First-principles data

Crystal & System & Method & Remark & χ (bulk CBM, two-surface average) [eV] \\
\hline
free-standing HfO2 slab (parent phase: monoclinic P21/c, orientation: (110), cation layers: 8) & double-sided H2O adsorption, 2 per side per 38 Å² cell & r²SCAN+rVV10 & not checked against measurements; sensitive to the arrangement of H; the k-mesh can miss a band edge & 1.19 \\